Simulation summary

1. zirconium titanium molybdenum silicide (Zr2TiMoSi8) in P2, monoclinic: PBE a-axis lattice constant 6.082 Å, length of lattice vector b 4.916 Å, unit cell dimension c 6.103 Å, ρ_calc 5.017 g/cm3, ⟨d_NN⟩ 2.564 Å, cell angle beta (conventional cell) 92.07 deg
2. ordered Ge0.5Si2.5N4 in I-4, tetragonal, neutral vacancy on the N sublattice (next to 1 Ge and 2 Si), 28-atom cell, from the pure elements: r²SCAN (remark: doubtful: it includes the strain energy of another functional's geometry) formation enthalpy 4.66 eV
3. 1T-PtSSe, free-standing 2D crystal, 2 layers: LDA (remark: doubtful) electron affinity χ 5.59 eV
4. ordered AgCl0.6I0.2Br0.2 in Imm2, orthorhombic: PET-OMAD-S (machine-learned potential) volume 22.1 Å^3/atom